| crystal | symmetry | case | functional | computed band-gap energy [eV] | experiment |
|---|---|---|---|---|---|
| Sc2InAlN4 (scandium indium aluminum nitride) | Cmmm | biaxially strained by -3% in the (100) plane, cell otherwise fixed | r2SCAN0 | 2.90 | - |
| HfTi5N6 (hafnium titanium nitride) | P4/mmm | - | hybrid DFT (HSE06) | 0.00 | - |
| Ga3P2As | Imm2 | constrained to the Al3P2As lattice | rVV10 | 1.06 | - |
| LaAsS2 | Cm | - | HISS | 1.51 | - |
| Sr4Sb2O | I4mm | (001) plane strained biaxially by +1.2% | hybrid DFT (HSE06) | 1.58 | - |
| CdSnS2 (cadmium tin sulfide) | C2/m | constrained to the PbSnS2 lattice | hybrid DFT (HSE06) | 0.78 | - |
| Sn3Zn4GeN8 | P1 | - | AM05 | 0.63 | - |
| wurtzite cadmium(II) selenide | P63mc | - | hybrid DFT (HSE06) | 1.58 | band gap 1.7 eV (300 K) |
| Ga2BAs3 | P3m1 | - | AK13 | 0.38 | - |
| ZnNb4SiC2 | P-6m2 | - | hybrid DFT (HSE06) | 0.00 | - |
| intermetallic Au3ZnAl2 | P4/mmm | - | DFT (r2SCAN) | 0.00 | - |
| YHOSe | P21/m | biaxially strained by -4.5% in the (001) plane, cell otherwise fixed | DD-r2SCANH | 3.47 | - |
| intermetallic VCo3Ga4 | P4/mmm | - | DFT (r2SCAN) | 0.00 | - |
| K2AgSb (potassium silver antimonide) | Cmcm | -2.25% axial strain along [100] at fixed cross-section | hybrid DFT (HSE06) | 1.67 | - |
| ZnWO4 | P2/c | +1% uniaxial strain along [010] | AM05 | 2.78 | - |
| Al4HgSb4S | R3m | - | DFT-PBEsol | 0.30 | - |